Calculated properties

[DFT (r2SCAN)] monoclinic ThSeS (P2_1/m, monoclinic): density ρ = 5.65 g/cm^3, formation energy with respect to competing phases = 177 meV per atom, atomisation energy per atom = 5.86 eV atom⁻¹
[DFT (r2SCAN)] tetragonal LaRh2B2 (I4/mmm, tetragonal): density ρ = 7.93 g/cm^3, atomisation energy per atom = 6.16 eV atom⁻¹, density of states at the Fermi energy = 0.30 per eV per atom
[DFT (r2SCAN)] hexagonal LiNi2Ga3 (P6/mmm, hexagonal): density ρ = 6.21 g/cm^3, formation energy with respect to competing phases = 156 meV per atom, atomisation energy per atom = 3.49 eV atom⁻¹, density of states at the Fermi energy = 0.34 per eV per atom
[DFT (r2SCAN)] tetragonal KCdSb (P4/nmm, tetragonal): density ρ = 4.70 g/cm^3, atomisation energy per atom = 2.02 eV atom⁻¹
[DFT-PBEsol] tetragonal LiSrBi2Br (P4/nmm, tetragonal): density ρ = 6.94 g/cm^3, density of states at the Fermi energy = 0.32 per eV per atom
[r²SCAN+rVV10] Y2CoRuI (P63mc): density ρ = 6.41 g/cm^3, formation energy with respect to competing phases = 11 meV per atom, atomisation energy per atom = 5.00 eV atom⁻¹, density of states at the Fermi energy = 0.42 per eV per atom
[r²SCAN+U] trigonal MnBr2 (P-3m1, trigonal): density ρ = 4.17 g/cm^3 [experiment: density = 4.38 g/cm³ (hexagonal)]
[DFT (r2SCAN)] Au5Cd (Cmmm): density ρ = 17.00 g/cm^3, formation energy with respect to competing phases = -3 meV per atom, atomisation energy per atom = 3.14 eV atom⁻¹, density of states at the Fermi energy = 0.28 per eV per atom